Simulation summary

| compound | symmetry | functional | remark | magnetic moment [μB/atom] |
|---|---|---|---|---|
| tetragonal ordered Hg₀.₄Cd₀.₄Zn₀.₂Te | I4̄m2 | HSE06 | - | 0.00 |
| La2Cu3 | Cmcm | r²SCAN | the magnetic order is undecided | 0.05 |
| monoclinic La₂OS₂ | P2₁/c | HSE06 | - | 0.00 |
| tetragonal ordered Mg₀.₂Cd₀.₈Te | I4̄ | r²SCAN | - | 0.00 |
| Lu2MnS4 | Fd-3m | r²SCAN | - | 0.00 |
| hexagonal CaPt₃Ga₂ | P6/mmm | r²SCAN | - | 0.00 |
| Ba2GeP2 | P21/c | r2SCAN+rVV10 | - | 0.00 |
| rhombohedral SiTe | R3̄m | r2SCAN+rVV10 | - | 0.00 |
| Ta4MoC4 | I4/m | r²SCAN | - | 0.00 |
| orthorhombic La₃Ni | Pnma | r2SCAN+rVV10 | - | 0.00 |
| cubic Ba₁₆O₁₅Se | Im3̄m | r2SCAN0 | - | 0.00 |
| monoclinic ZnMnSi₂O₆ | C2/c | r2SCAN+U | - | 0.00 |
| orthorhombic DyCu₇Al₅ | Imm2 | r²SCAN | 4f moments left out | 0.00 |
| monoclinic Mo₂(PO₄)(P₂O₇) | C2 | r2SCAN+U | - | 0.00 |
| orthorhombic Ba₂Si₅N₈ | Pmn2₁ | HSE06 | - | 0.00 |
| La2N | R-3m | r²SCAN | - | 0.26 |